Compound; Theory; Remark; Result
volume diffusion of oxygen in iridium; RPBE+D4; the same calculation in r2SCAN missed its lab check; activation energy including any defect formation 2.42 eV
O diffusion along the Σ17 (530)[001] symmetric tilt grain boundary in bcc Mo; RPBE; the same calculation in r2SCAN missed its lab check; "activation energy including any defect formation (along [001]) 0.97 eV; activation energy including any defect formation (along [3-50]) 1.19 eV"
Re diffusion along the Σ7 (21-30)[0001] symmetric tilt grain boundary in hcp Ru; r²SCAN; this method missed its lab check; "activation energy including any defect formation (along [0001]) 2.44 eV; activation energy including any defect formation (along [4-510]) 3.58 eV"